## Hf2NiSi2 [C2/m]
r2SCAN results
ΔHf: -0.90 eV/atom

## FeIr2Rh intermetallic [I4/mmm, tetragonal], (100) facet, slab thickness = 5.7 Å
PBEsol results
specific surface energy: 3.14 J/m^2